Computed values

Q: What does r2SCAN meta-GGA give for copper zirconate (CuZrO3) (space group P-1, #2)?
A: The largest atomic magnetic moment is 0.64 μB, the magnetization is 0.00 T and the lowest energy among non-FM spin configurations, referenced to FM is -48 meV per magnetic atom.

Q: What does r2SCAN+U give for cobalt orthoarsenate (Co3(AsO4)2) (space group Cmce, #64)?
A: The largest atomic magnetic moment is 2.63 μB, the magnetization is 0.00 T and the lowest energy among non-FM spin configurations, referenced to FM is -5 meV per magnetic atom.

Task: estimate the r2SCAN meta-GGA result for Fe11 Nb5 W1 Zr2 (space group P-6m2, #187) (remark: the magnetic order is undecided).
Answer: largest atomic magnetic moment 2.61 μB, magnetization 0.94 T, absolute spin polarisation at the Fermi level 5 % and lowest energy among non-FM spin configurations, referenced to FM 0.0 meV per magnetic atom

Task: estimate the r2SCAN meta-GGA result for Ge3 Ti1 (space group C2/c, #15).
Answer: largest atomic magnetic moment 0.24 μB, magnetization 0.00 T, absolute spin polarisation at the Fermi level 0.00 % and lowest energy among non-FM spin configurations, referenced to FM -5 meV per magnetic atom

Q: What does r2SCAN meta-GGA give for Sc2 Si1 (space group Pnma, #62)?
A: The largest atomic magnetic moment is 0.49 μB, the magnetization is 0.35 T, the absolute spin polarisation at the Fermi level is 13 % and the lowest energy among non-FM spin configurations, referenced to FM is 27 meV per magnetic atom.

Task: estimate the r2SCAN+rVV10 result for K2V2S5 (space group C2/c).
Answer: largest atomic magnetic moment 1.01 μB, magnetization 0.11 T, absolute spin polarisation at the Fermi level 100 % and lowest energy among non-FM spin configurations, referenced to FM 20 meV per magnetic atom

Task: estimate the r2SCAN+U+rVV10 result for Fe9(OH)27·5H2O (space group P1, #1) (remark: the magnetic order is undecided).
Answer: largest atomic magnetic moment 4.05 μB, magnetization 0.09 T and lowest energy among non-FM spin configurations, referenced to FM -112 meV per magnetic atom

Q: What does r2SCAN meta-GGA give for Fe10 Nd1 Si2 (space group Immm, #71) (remark: 4f moments left out)?
A: The largest atomic magnetic moment is 2.87 μB, the magnetization is 1.66 T, the absolute spin polarisation at the Fermi level is 37 % and the lowest energy among non-FM spin configurations, referenced to FM is 180 meV per magnetic atom.
As measured, Fe10 Nd1 Si2 (ThMn12 type, I4/mmm) has a saturation moment per atom of 1.27 μB (293 K).

Task: estimate the r2SCAN+rVV10 result for Fe2 Pd1 Se3 (space group Cmme, #67).
Answer: largest atomic magnetic moment 2.99 μB, magnetization 0.00 T, absolute spin polarisation at the Fermi level 0.00 % and lowest energy among non-FM spin configurations, referenced to FM -255 meV per magnetic atom

Q: What does HSE06 hybrid DFT give for Cr1 O4 Ru1 (space group I4_1md, #109)?
A: The largest atomic magnetic moment is 2.34 μB and the magnetization is 0.39 T.

Task: estimate the r2SCAN meta-GGA result for L10 CoNi.
Answer: largest atomic magnetic moment 2.00 μB, magnetization 1.41 T, absolute spin polarisation at the Fermi level 57 % and lowest energy among non-FM spin configurations, referenced to FM 121 meV per magnetic atom
When CoNi (Fm-3m) is measured, the ordered moment is 1.8 μB (for Co, neutron diffraction) and the saturation moment per atom is 1.2 μB (extrapolated to 0 K and infinite field, magnetic induction).

Task: estimate the r2SCAN meta-GGA result for Ge4 Sc1 Tm3 V4 (space group P4mm, #99) (remark: 4f moments left out).
Answer: largest atomic magnetic moment 1.97 μB, magnetization 0.00 T and absolute spin polarisation at the Fermi level 0.00 %

Q: What does r2SCAN+rVV10 give for F1 Ir1 O3 (space group P2_1/c, #14) (remark: the magnetic order is undecided)?
A: The largest atomic magnetic moment is 0.56 μB, the magnetization is 0.05 T, the absolute spin polarisation at the Fermi level is 25 % and the lowest energy among non-FM spin configurations, referenced to FM is -10 meV per magnetic atom.

Q: What does r2SCAN meta-GGA give for La1 Na1 O6 V2 (space group Fm-3m, #225)?
A: The largest atomic magnetic moment is 0.62 μB, the magnetization is 0.00 T, the absolute spin polarisation at the Fermi level is 0.00 % and the lowest energy among non-FM spin configurations, referenced to FM is -13 meV per magnetic atom.

Task: estimate the r2SCAN+U result for chromium(III) vanadate (CrVO4) (space group P2/c, #13).
Answer: largest atomic magnetic moment 2.34 μB, magnetization 0.00 T and lowest energy among non-FM spin configurations, referenced to FM -4 meV per magnetic atom
Experimentally, CrVO4 (CrVO4 type, Cmcm) has an ordered moment of 2.1 μB (for Cr, neutron diffraction).

Task: estimate the r2SCAN+rVV10 result for Ni1 Pt1 S4 Zn2 (space group P4_2nm, #102) (remark: the magnetic order is undecided).
Answer: largest atomic magnetic moment 1.33 μB, magnetization 0.00 T, absolute spin polarisation at the Fermi level 0.00 % and lowest energy among non-FM spin configurations, referenced to FM -1.6 meV per magnetic atom